Computed values

When CeGa6Ir2La (space group Amm2, orthorhombic) is calculated with PBEsol+SOC, the calculated electronic band gap is 0.00 eV.